formula & case & method & remark & mean E_seg per antisite atom (vs. substitutional site in bulk NiAl, negative = bound) [eV] \\
\hline
Al occupying Ni sites at an asymmetric grain boundary in CsCl-type NiAl (Σ = 27, misorientation 35.4°, boundary planes (1 -4 1) and (-11 -4 5)) & areal antisite concentration of 1.92 nm⁻², lowest-energy geometry obtained & DFT-PBEsol & not checked against measurements & -1.66 \\